First-principles data

According to G₀W₀@HSE06, CaV2O6 in I4mm (start: HSE06) has a least direct gap by G0W0 from HSE06 with spin-orbit coupling of 1.57 eV and an excess of the least direct gap over the band gap by G0W0 from HSE06 with spin-orbit coupling of 0.00 eV.